Q: What does r²SCAN give for an O atom (bonded to 1 In and 2 Ga; 2.41 Å from the defect) at an O vacancy holding one H (charge -1; as H on metal; the missing O was bonded to 2 Ga and 1 Zn; nearest metals Ga at 1.5 Å, Ga at 1.5 Å, Zn at 2.0 Å, Zn at 3.8 Å and In at 3.8 Å) in InGaZnO4 (amorphous) (remark: such values missed their lab check; a learned potential made the glass; metals trap two of the electrons, and in HSE06 such forms are almost never as stable as charge +1)?
A: The oxygen-17 quadrupolar coupling C_Q is 7.05 MHz and the asymmetry ηQ of the quadrupole coupling tensor is 0.27.

Q: What does r²SCAN give for an O atom (bonded to 2 Ga and 1 Zn; 2.63 Å from the defect) at an O vacancy with one H 2.5 Å away (charge -1; as H on metal; the missing O was bonded to 2 Ga and 2 Zn; the metals nearest to the vacant site are Zn at 1.6 Å, Ga at 2.1 Å, Ga at 2.2 Å, Zn at 2.4 Å and Ga at 3.6 Å) in a-GaZnO (Ga:Zn = 2:1) (remark: not checked against measurements; a learned potential made the glass; metals trap two of the electrons; without the cell's charged background, about 0.2 eV higher per unit of positive charge; with the core hole its sign may differ)?
A: The initial-state O 1s core-level shift (CLS) from the mean O binding energy in the defect-free film is -0.32 eV and the initial-state ΔBE(O 1s) vs. the same atom without the defect is -0.35 eV.

Q: What does DD-PBE0 on HSE06 geometries give for Zn on Si's site in 3C-SiC in F-43m (3C polytype, charge -1, spin 1/2, about C3v symmetry, nucleus: Si with 4 C at 1.88 to 1.89 Å, 3.43 Å from the atom with the most spin, mean of 3 alike)?
A: The integrated spin magnetization in the atom's Voronoi volume is -0.001 electrons.

Task: estimate the r2SCAN-D4//ωB97X-D3(BJ) result for the gas-phase dissociative ionization e⁻ + HfI(NMe2) → HfI + NMe2⁺ (rearranged) + 2 e⁻ (remark: not checked against measurements).
Answer: 0 K thermochemical threshold energy 10.13 eV

Q: What does HSE06 + one-dimensional multiphonon theory give for a complex of a missing Ga atom and Hf at the Ga position in beta-Ga2O3 in C2/m (on the Ga site with 4 O neighbours at a mean 1.84 Å and the Ga site with 4 O neighbours at a mean 1.84 Å, net spin 2 μB at charge 0 and 1 μB at charge -1) (remark: it has rearranged away from the named sites; one charge is never the lowest (negative U); the carrier changes its orbital on the way; the host also self-traps holes; from an extrapolated curve; other routes probably dominate; such values missed their lab check badly, and real capture can be far faster)?
A: The hole capture cross section by direct multiphonon emission at 300 K for the defect in charge state -1 is 4.3e-15 cm², the hole capture cross section by direct multiphonon emission at 150 K for the defect in charge state -1 is 4.2e-15 cm², the hole capture cross section by direct multiphonon emission at 450 K for the defect in charge state -1 is 5e-15 cm², the direct multiphonon hole capture coefficient at 300 K for the defect in charge state -1 is 2.6e-08 cm³/s and the local Arrhenius activation energy of the cross-section for capturing a hole at charge -1, near 300 K is 0.01 eV.

Q: What does r2SCAN+rVV10 give for a loss peak (mostly the Si-H stretch of SiH bonded to three Rh) in the infrared difference spectrum (after less before, reacting groups only, field normal to the surface, 20 cm-1 line width) of the step SiH3* → SiH2* + H* (earlier: SiH4 dissociates at its bond to H) on bare Rh(111) surface (1.0 nm² cell) (remark: such values missed their lab check in r2SCAN+rVV10; two H had left the Si atom beforehand, which the equation doesn't show; the product may have lower forms)?
A: The harmonic vibrational frequency is 2167 1/cm.

Task: estimate the HISS result for Mn at the Al position in corundum (Al2O3) (net spin 3 μB at charge +1 and 4 μB at charge 0).
Answer: generalized coordinate change ΔQ, charge states +1/0 1.49 amu^½ Å and largest atomic displacement between the +1 and 0 charge states 0.19 Å

Task: estimate the r2SCAN+rVV10 result for Cr-doped zinc-blende GaN (16.7% of cations replaced) (stress-free, one quasi-random Ga40Cr8N48 cell).
Answer: effective coordination number of gallium 4.0, average bond length of Ga 1.945 Å, effective coordination number of chromium 4.0, average bond length of Cr 1.950 Å, effective coordination number of nitrogen 4.0 and average bond length of N 1.946 Å

Q: What does rev-vdW-DF2 on r2SCAN+rVV10 geometries give for one Sr atom on free-standing monolayer 1H-MoS2 with a vacancy of one Mo and three of its S neighbours (cut from the upper face) (remark: the same calculation in r2SCAN+rVV10 missed its lab check)?
A: The energy relative to an adatom on the pristine sheet at the transition state for passing through is -0.49 eV.

Q: What does HSE06+D3(BJ) give for a near-interface hydrogen interstitial in a-SiO2/ML-MoS2 (5.1 Å into the amorphous SiO2 from interface 2, bonded to 1 O at charge +1, bonded to 1 Si at charge -1) (remark: one site in one model)?
A: The total spin magnetization in charge state 0 is 1 μB, the intrinsic atomic orbital charge, H atom, q = 0 is 0.01 e and the Hirshfeld spin population of the most spin-polarized atom, H, charge state 0 is 0.81 μB.

Task: estimate the rev-vdW-DF2 result for the SnSSe-on-ZrSe2 bilayer, AbC CbA stacked, with the SnSSe layer ordered S-Sn-Se upward (sites lettered from the bottom, anions in capitals, strained to a common lattice) (remark: not checked against measurements; rough, as the gap is nearly or fully closed; sensitive to the choice of valence shells).
Answer: energy referenced to the AbC AcB stacking order 84.27 meV per unit cell and vdW gap d_vdW (atomic plane to atomic plane) 3.599 Å

Task: estimate the HSE06 (relaxed in HSE06) result for O interstitial in amorphous In-Ga-Zn-O (In:Ga:Zn = 1:1:2) (at a site where it rests at charge 0 as a peroxide ion, with O bonded to Zn at 1.97 Å, In at 2.17 Å, and O bonded to Zn at 2.06 Å, Zn at 2.06 Å, Zn at 2.41 Å) (remark: a learned potential made the glass; not checked against measurements, and a related check on crystals missed; the RPA puts such levels lower in energy; one site in one model).
Answer: E_CBM - E(0/2-) 0.82 eV

Q: What does PW6B95-D3(BJ)//ωB97X-D3(BJ) give for the homogeneous gas reaction in which TaH2(CH3)Cl2 and AlH3 swap ligands to yield TaH3Cl2 and AlH2(CH3) (remark: not checked against measurements)?
A: The ΔHr(T = 298 K) is -1.8 kJ mol⁻¹.

Q: What does HSE06 ΔSCF on r2SCAN geometries give for a Ga atom (neighbours O at 1.79, 1.84, 1.88 and 1.88 Å; nearest metal Zn at 2.87 Å) in amorphous 2:1:3 indium-gallium-zinc oxide (defect-free, quenched sample 4) (remark: not checked against measurements; a learned potential made the glass)?
A: The Ga 2p core-level shift (CLS) from the mean Ga binding energy in the pristine film is 0.01 eV.

Task: estimate the rev-vdW-DF2//r2SCAN+rVV10 result for the etch step SF6(g) → 3 F (each on 1 Hf) + SF3 (near the surface, with no covalent bond to it), where the SF3 is held as a cation (SF6 breaking its S-F bond) on clean m-HfO2(-111) (1.31 nm² cell) (remark: not checked against measurements).
Answer: reaction energy ΔE for the same dissociation step (most stable product found relative to the isolated reactants, possibly bonded differently than in the equation) -1.79 eV

Task: estimate the r²SCAN result for Mo3Al in Pm-3n (Cr3Si-type structure, in tension along [100], other stresses relaxed) (remark: past the first instability in r2SCAN).
Answer: min. Mo-Mo distance at max. stress (neighbors defined at zero strain) 2.31 Å, maximum Mo-Mo distance at maximum stress among pairs that are neighbors at zero strain 3.15 Å, shortest Mo–Al bond length at peak stress among bonds present in the unstrained crystal 2.66 Å and max. Mo-Al interatomic distance at max. stress (zero-strain neighbor list) 3.36 Å